## the reaction CH3C(O)2CC(CH2)O* → CH3C(O)O* + CH2C(C)O* on Rh(211)
r2SCAN+rVV10//rev-vdW-DF2 results
remark: the same calculation in rev-vdW-DF2 missed its lab check; the slab's lower magnetic state isn't used
activation barrier from the adsorbed reactant: 0.60 eV